Simulation summary

Compound  System  Theory  Remark  Result
Al2O3 (amorphous, 7.2 surface F per nm²)  reaction [C5H15NSi]* + HfCl4 → [C5H15NSi]·HfCl4 at a full inhibitor layer of (dimethylamino)trimethylsilane (bound by SiMe3(NMe2) → SiMe3(NMe2)*; 0.9 per nm²), cell footprint 1.11 nm², gas pressure set to 10 Pa  transition-state theory on optB88-vdW//r2SCAN+rVV10  not checked against measurements; one patch of a glass that a learned potential made; the slab has a lower form; with estimated vibrations  base-10 logarithm of the per-site net rate in s⁻¹ at 150 °C, assuming no competing reactions -17.3; base-10 logarithm of the per-site net rate in s⁻¹ at 250 °C, assuming no competing reactions -12.1; base-10 logarithm of the per-site net rate in s⁻¹ at 350 °C, assuming no competing reactions -10.2
hydroxylated wurtzite ZnO(0001), with 5.6 bridging OH per nm²  reaction Mo(CO)6 → Mo(CO)5* + CO, 1.08 nm² cell  optB88-vdW//r2SCAN+rVV10  r2SCAN+rVV10 missed its lab check on barriers; the polar slab has an unscreened field  activation energy Ea referenced to the adsorbed state 0.87 eV; saddle-point energy relative to the isolated reactants 0.31 eV
OH-terminated amorphous HfO2 (6.7 OH nm⁻²)  reaction O-H* + MoO2Cl2 → O-MoO2Cl* + HCl at a full inhibitor layer of 3-hexyne (bound by hexyne + H* → C6H11*; 2.5 per nm²), less one molecule per cell,, cell footprint 1.19 nm², gas pressure set to 10 Pa  transition-state theory on HSE06-D3(BJ)//r2SCAN+rVV10  not checked against measurements; from a constrained structure, not a true saddle; one patch of a glass that a learned potential made; with estimated vibrations  log10 of the rate constant of the reverse reaction in s⁻¹ at 400 °C 11.4; log10 of the reaction probability at 400 °C 0.0
bare TiN(100)  reaction CCTBA → Co2(CO)5(C6H10)* + CO* (CCTBA = dicobalt hexacarbonyl tert-butylacetylene) at a full inhibitor layer of butanethiol (bound by BuSH → C4H9S* + ½ H2; 5.6 per nm²), less one molecule per cell,, 1.78 nm² cell  rev-vdW-DF2//r2SCAN+rVV10  not checked against measurements; from a constrained structure, not a true saddle; its electronic state is in doubt; the reference layer relaxed to a lower form  activation energy Ea referenced to the adsorbed state 5.22 eV
OH-terminated amorphous SiO2 (4.1 OH nm⁻²)  reaction Ru(PhEt)(Et-chd) → Ru(PhEt)* + Et-chd (Ru(PhEt)(Et-chd) = (1-ethyl-1,4-cyclohexadiene)(ethylbenzene)ruthenium) at a full inhibitor layer of (dimethylamino)trimethylsilane (bound by SiMe3(NMe2) + H* → SiC3H9* + C2H7N; 2.8 per nm²), less one molecule per cell,, cell footprint 1.45 nm², gas pressure set to 10 Pa  transition-state theory on r2SCAN+rVV10  not checked against measurements; a spectator ligand has slipped on or left its metal; from a constrained structure, not a true saddle; one patch of a glass that a learned potential made; the constraint may raise the top; the slab has a lower form; the true top may be higher; with estimated vibrations  base-10 logarithm of the per-site net rate in s⁻¹ at 150 °C, assuming no competing reactions -26.0; base-10 logarithm of the per-site net rate in s⁻¹ at 250 °C, assuming no competing reactions -21.5; base-10 logarithm of the per-site net rate in s⁻¹ at 350 °C, assuming no competing reactions -18.4
bare Cu(111)  reaction Ru(PhEt)(Et-chd) → C16H21Ru* + H* (by C-H scission; Ru(PhEt)(Et-chd) = (1-ethyl-1,4-cyclohexadiene)(ethylbenzene)ruthenium), 1.48 nm² cell  r2SCAN+rVV10  not checked against measurements  ΔE_rxn (separated reactants → adsorbed products) -0.73 eV
OH/4H-SiC(0001) (one OH on every first-layer Si)  tricarbonyl(2,3-dimethylbutadiene)ruthenium adsorbed, cell footprint 0.98 nm², gas pressure set to 10 Pa  transition-state theory on rev-vdW-DF2//r2SCAN+rVV10  not checked against measurements; on the hexagonally stacked one of this polytype's two terraces  log10 of the fractional coverage of physisorbed or chemisorbed intact molecules in equilibrium with the gas at 250 °C, not counting reactions -10.1
amorphous WO3 with 4.1 OH/nm² (model of the native oxide on W)  reaction O-H* + HfCl4 → O-HfCl3* + HCl at a full inhibitor layer of 3-hexyne (bound by hexyne + H* → C6H11*; 2.7 per nm²), cell footprint 1.46 nm², gas pressure set to 10 Pa  transition-state theory on r2SCAN+rVV10  not checked against measurements; from a constrained structure, not a true saddle; one patch of a glass that a learned potential made; the products lie above the transition state; with estimated vibrations  Arrhenius Ea of the reaction from the adsorbed state at 250 °C 1.11 eV; log10 of the pre-exponential factor for the reaction from the adsorbed state in s⁻¹ at 250 °C 13.1; log10 of the first-order rate constant for reaction of the adsorbed species, in s⁻¹, at 250 °C 2.4; log10 of the reaction probability at 250 °C -9.5
bare Cu(111) versus hydroxylated monoclinic ZrO2(-111), with 4.5 bridging OH per nm²  initial uptake of (cyclopentadienyl)trimethoxohafnium with no inhibitor, precursor at 10 Pa  transition-state theory on r2SCAN+rVV10 (no better than guessing on published processes)  this method missed its lab check on sticking probabilities; first steps on ideal surfaces, not a film's selectivity; the limits are for a further step that takes 1 s or no time; this approach missed its lab check on selectivity; uptake on ZrO2 may be too high  lower bound on log10(r_uptake on Cu(111) / r_uptake on ZrO2) at 250 °C -2.5; lower bound on log10(r_uptake on Cu(111) / r_uptake on ZrO2) at 350 °C -4.4
Co(0001) slab carrying a complete H adlayer in the fcc hollows  tricarbonyl(trimethylenemethane)ruthenium adsorbed, cell footprint 0.84 nm², gas pressure set to 10 Pa  transition-state theory on rev-vdW-DF2//r2SCAN+rVV10  not checked against measurements; another reaction may be faster  log10 of the fractional coverage of physisorbed or chemisorbed intact molecules in equilibrium with the gas at 250 °C, not counting reactions -9.7
OH/H-terminated Si0.5Ge0.5(100) (Si-OH and Ge-H on every dimer, alternating from side to side along the row)  HfCl4 adsorbed on a full inhibitor layer of (dimethylamino)trimethylsilane (bound by SiMe3(NMe2) + H* → SiC3H9* + C2H7N; 3.3 per nm²), simulation cell cross-section 1.22 nm²  ωB97M-V//r2SCAN+rVV10  not checked against measurements; one random arrangement of the alloy  adsorption energy of the intact molecule, negative when bound -0.41 eV
clean (0001) surface of ruthenium  bis(cyclopentadienyl)dimethylhafnium adsorbed on a full inhibitor layer of trimethoxy(propyl)silane (bound by Si(nPr)(OMe)3 → SiC6H15O3* + ½ H2; 1.9 per nm²), less one molecule per cell,, simulation cell cross-section 1.57 nm²  r2SCAN+rVV10  not checked against measurements  adsorption energy of the intact molecule, negative when bound -1.61 eV
clean (110) surface of tungsten  reaction Hf(MeCp)2Me(OMe) → C14H19HfO* + H* (by C-H scission; Hf(MeCp)2Me(OMe) = methoxo(methyl)bis(methylcyclopentadienyl)hafnium) at a full inhibitor layer of butanethiol (bound by BuSH → C4H9S* + ½ H2; 6.1 per nm²), less one molecule per cell,, cell footprint 1.48 nm², gas pressure set to 10 Pa  transition-state theory on r2SCAN+rVV10  not checked against measurements; an unconfirmed saddle; the reference layer relaxed to a lower form; with estimated vibrations  Arrhenius Ea of the reaction from the adsorbed state at 250 °C 1.99 eV; log10 of the pre-exponential factor for the reaction from the adsorbed state in s⁻¹ at 250 °C 10.7; log10 of the first-order rate constant for reaction of the adsorbed species, in s⁻¹, at 250 °C -8.5; log10 of the rate constant of the reverse reaction in s⁻¹ at 250 °C 8.1; log10 of the reaction probability at 250 °C -21.4
bare β-Mo2N(001)  reaction MoCl5 → MoCl4* + Cl*, 1.44 nm² cell, gas at 10 Pa  transition-state theory on rev-vdW-DF2//r2SCAN+rVV10  this method missed its lab check on sticking probabilities; its electronic state is in doubt; r2SCAN+rVV10's magnetism here may be an artefact; the slab has a lower form  Arrhenius Ea of the reaction from the adsorbed state at 250 °C 0.32 eV; log10 of the first-order rate constant for reaction of the adsorbed species, in s⁻¹, at 250 °C 9.9; log10 of the rate constant of the reverse reaction in s⁻¹ at 250 °C 5.1; log10 of the reaction probability at 250 °C 0.0
pristine cubic TaN(100), distorted  reaction Ru(dmbd)(CO)3 → Ru(dmbd)(CO)2* + CO* (Ru(dmbd)(CO)3 = tricarbonyl(2,3-dimethylbutadiene)ruthenium), simulation cell cross-section 1.54 nm²  optB88-vdW//r2SCAN+rVV10  r2SCAN+rVV10 missed its lab check on barriers; a lower path may exist; a structure isn't fully relaxed; an unconfirmed saddle; its electronic state is in doubt; the ideal slab's distortion is peculiar to this cell  saddle-point energy relative to the isolated reactants -2.16 eV
clean (111) surface of platinum  reaction [C4H9S]* + MoCl5 → Cl* + [C4H9S]MoCl4 at a full inhibitor layer of butanethiol (bound by BuSH → C4H9S* + ½ H2; 5.4 per nm²), cell footprint 1.67 nm², gas pressure set to 10 Pa  transition-state theory on optB88-vdW//r2SCAN+rVV10  not checked against measurements; a lower path may exist; each molecule is taken to wait as the bound ion; from a constrained structure, not a true saddle; its electronic state is in doubt; the adsorbed precursor is ionized, so this holds only at about one per cell; the separated products may be too high; the top may be a constrained point on the way into the layer; with estimated vibrations  base-10 logarithm of the per-site net rate in s⁻¹ at 250 °C, assuming no competing reactions -12.4; base-10 logarithm of the per-site net rate in s⁻¹ at 400 °C, assuming no competing reactions -9.8; base-10 logarithm of the per-site net rate in s⁻¹ at 550 °C, assuming no competing reactions -8.2
Si0.5Ge0.5(100)-(2×1), with one H on each dimer atom versus methylated amorphous SiO2 (a model of SiOCH), with 2.8 Si-CH3 and 1.4 OH per nm²  initial uptake of tricarbonyl(2,3-dimethylbutadiene)ruthenium with no inhibitor, precursor gas at 10 Pa  transition-state theory on HSE06-D3(BJ)//r2SCAN+rVV10 (no better than guessing on published processes)  r2SCAN+rVV10 missed its lab check on sticking probabilities; first steps on ideal surfaces, not a film's selectivity; one patch of a glass that a learned potential made; the limits are for a further step that takes 1 s or no time; the slab may have a lower form; this approach missed its lab check on selectivity; uptake on H-terminated SiGe may be too low; uptake on SiOCH may be too low  lower bound of the base-10 logarithm of the relative uptake rate on hydrogen-terminated SiGe versus SiOCH at 250 °C -1.1; lower bound of the base-10 logarithm of the relative uptake rate on hydrogen-terminated SiGe versus SiOCH at 350 °C -1.6; high end of the range of log10 uptake rate ratios for H-capped SiGe over SiOCH at 250 °C 1.1; high end of the range of log10 uptake rate ratios for H-capped SiGe over SiOCH at 350 °C 1.3
hydroxylated monoclinic ZrO2(-111), with 4.5 bridging OH per nm², carrying the product of O-H* + Ru(cymene)(chd) → O-Ru(cymene)(chd·H)*  reaction Ru(cymene)(chd·H)* + H2 → RuH(cymene)(chd·H)* + H* (with that H on an atom that held the fragment), 1.33 nm² cell  r2SCAN+rVV10  not checked against measurements  ΔE_rxn (separated reactants → adsorbed products) -0.09 eV
wurtzite CoO(0001) with 5.7 bridging OH per nm² (a model of cobalt's native oxide), carrying the product of O-H* + RuCpEt(CO)2 → O-RuEt(CO)2* + CpH  H2 adsorbed, cell footprint 1.40 nm², gas pressure set to 10 Pa  transition-state theory on r2SCAN+rVV10  not checked against measurements  log10 of the fractional coverage of physisorbed or chemisorbed intact molecules in equilibrium with the gas at 250 °C, not counting reactions -7.6
GaN(0001) fully covered by OH and H2O in a 3:1 ratio, one per top Ga site  reaction O-H* + MoO2Cl2 → O-MoOCl2(OH)*, simulation cell cross-section 1.05 nm²  HSE06-D3(BJ)//r2SCAN+rVV10  not checked against measurements; other bonds change too; the polar slab has an unscreened field; the slab has a lower form  ΔE_rxn (separated reactants → adsorbed products) -1.03 eV
bare Mo(110)  reaction MoO2Cl2 → MoO2Cl2* (between the inhibitors) at a full inhibitor layer of octylphosphonic acid (bound by OctPO3H2 → PC8H18O3* + ½ H2; 5.9 per nm²), less one molecule per cell,, 1.54 nm² cell, gas at 10 Pa  transition-state theory on rev-vdW-DF2//r2SCAN+rVV10  not checked against measurements; a product has no bond to the surface, and might desorb; from a constrained structure, not a true saddle; other bonds change too; the reference layer relaxed to a lower form; the top may be a constrained point on the way into the layer; with estimated vibrations  base-10 logarithm of the per-site net rate in s⁻¹ at 250 °C, assuming no competing reactions -8.1; base-10 logarithm of the per-site net rate in s⁻¹ at 400 °C, assuming no competing reactions -6.5; base-10 logarithm of the per-site net rate in s⁻¹ at 550 °C, assuming no competing reactions -5.4
amorphous MoO3 with 4.1 OH per nm² (a model of molybdenum's native oxide), carrying the product of O-H* + Ru(acac)2(CO)2 → O-Ru(acac)(CO)2* + Hacac  reaction Ru(acac)(CO)2* + H2 → RuH(CO)2* + Hacac, 1.46 nm² cell, gas at 10 Pa  transition-state theory on HSE06-D3(BJ)//r2SCAN+rVV10  not checked against measurements; one patch of a glass that a learned potential made; the precursor's own reaction is doubtful  Arrhenius activation energy for desorption of the gaseous product at 250 °C 0.94 eV; base-10 logarithm of the product desorption rate constant in s⁻¹ at 250 °C 8.9
Ru(0001) surface covered by disordered RuO2 with 3.8 OH/nm² (Ru native-oxide model)  H2 adsorbed on a full inhibitor layer of aniline (bound by aniline + OH* → C6H6N* + H2O; 3.8 per nm²), simulation cell cross-section 1.57 nm²  r2SCAN+rVV10  one patch of a glass that a learned potential made  d(H_ads–O_surf), shortest 2.50 angstrom; Q_Bader(adsorbate) 0.00 e
amorphous Si3N4 film surface with NH2 and NH site densities of 4.3 and 4.3 nm⁻², respectively  reaction N-H* + Ni(dmap)2 → N-Ni(dmap)* + Hdmap (Ni(dmap)2 = bis(1-dimethylamino-2-propoxo)nickel), simulation cell cross-section 2.33 nm²  rev-vdW-DF2//r2SCAN+rVV10  r2SCAN+rVV10 missed its lab check on barriers; a lower, reacted state exists; a structure isn't fully relaxed; its edge-sharing tetrahedra may be unusually reactive; its electronic state is in doubt; one patch of a glass that a learned potential made; the slab has a lower form  activation energy Ea referenced to the adsorbed state 1.18 eV
hydrogen-terminated silicon (110) surface with one H atom on each topmost Si  RuO4 adsorbed, simulation cell cross-section 1.25 nm²  transition-state theory on rev-vdW-DF2//r2SCAN+rVV10  not checked against measurements; a lower, reacted state exists; an electron probably moves on adsorption  Arrhenius Ea for molecular desorption at 250 °C 0.20 eV; 150 °C rate constant for desorption as the intact molecule, as log10(k/s⁻¹) 12.4; 250 °C rate constant for desorption as the intact molecule, as log10(k/s⁻¹) 12.9
bare CoSi2(111), ending in a Si-Co-Si trilayer  MoO2Cl2 adsorbed on a full inhibitor layer of butanethiol (bound by BuSH → C4H9S* + H*; 3.6 per nm²), less one molecule per cell,, 1.10 nm² cell  transition-state theory on rev-vdW-DF2//r2SCAN+rVV10  not checked against measurements; with estimated vibrations  Arrhenius Ea for molecular desorption at 400 °C 1.89 eV; 250 °C rate constant for desorption as the intact molecule, as log10(k/s⁻¹) 1.1; 400 °C rate constant for desorption as the intact molecule, as log10(k/s⁻¹) 5.1; 550 °C rate constant for desorption as the intact molecule, as log10(k/s⁻¹) 7.7